Computed values

Formula & Space group & System & Functional & Remark & Energy of substitution [eV] \\
\hline
Pd$_{2}$InF$_{8}$ & C2/m & oxygen at the fluorine position (O$_\text{F}$) (site 3 of 3), 1-in-24 replacement & BEEF-vdW & doubtful: it includes the strain energy of another functional's geometry & 2.7 \\
LiAlSi$_{2}$O$_{6}$ & C222 & sulfur at the oxygen position (S$_\text{O}$) (3-fold site), 1-in-18 replacement & r2SCAN & - & 4.0 \\
vysotskite (PdS) & P4$_{2}$/m & molybdenum at the palladium position (Mo$_\text{Pd}$) (site 3 of 3), 1-in-16 replacement & PBEsol & doubtful: this method may have relaxed the cell to another structure than the given one & 1.6 \\
SnGeSeTe & Cm & phosphorus at the selenium position (P$_\text{Se}$), 1-in-9 replacement & MACE-MPA-0 (machine-learned potential) & doubtful & 1.0 \\
Mg$_{2}$BeRh$_{5}$B$_{2}$ & P4/mbm & carbon at the boron position (C$_\text{B}$), 1-in-8 replacement & PET-OMat-S (machine-learned potential) & - & 1.7 \\
In$_{2}$TiF$_{6}$ & C2/m & oxygen at the fluorine position (O$_\text{F}$) (site 1 of 2), 1-in-18 replacement & PBEsol & - & 1.4 \\
Pt$_{5}$Al & C2/m & copper at the platinum position (Cu$_\text{Pt}$) (site 2 of 3), 1-in-30 replacement & HSE06 & - & -0.1 \\
CdHg3STe3 & Pmm2 & Ga substituting for Cd, 1 in 4 & HSE06 & doubtful: it includes the strain energy of another functional's geometry & 0.8 \\
W2Se3Te & P1 & S substituting for Se (site 5 of 6), 1 in 12 & HSE06+D3(BJ) & - & -0.5 \\
AgBS$_{2}$ & R3c & antimony at the sulfur position (Sb$_\text{S}$) (4-fold site), 1-in-12 replacement & LDA & doubtful: it includes the strain energy of another functional's geometry & 2.6 \\
CeIrIn$_{5}$ & P4/mmm & manganese at the iridium position (Mn$_\text{Ir}$), 1-in-4 replacement & TM & doubtful: it includes the strain energy of another functional's geometry & 1.4 \\
Ta3B4 & Immm & Y substituting for Ta (7-fold site), 1 in 15 & HSE06 & - & 1.8 \\
Hf$_{3}$Pd$_{3}$Zn$_{2}$ & P6$_{3}$/mcm & copper at the zinc position (Cu$_\text{Zn}$), 1-in-8 replacement & PET-OMat-S (machine-learned potential) & - & 0.4 \\
NiVO$_{4}$ & Imma & titanium at the vanadium position (Ti$_\text{V}$), 1-in-6 replacement & PBEsol & doubtful: the cell isn't fully relaxed & -1.2 \\
In$_{3}$PAs$_{2}$ & P2$_{1}$ & magnesium at the indium position (Mg$_\text{In}$) (site 2 of 3), 1-in-12 replacement & r2SCAN & - & 0.1 \\
Pd$_{3}$In$_{7}$ & Im$\bar{3}$m & bismuth at the palladium position (Bi$_\text{Pd}$), 1-in-12 replacement & vdW-DF2 & doubtful & 1.8 \\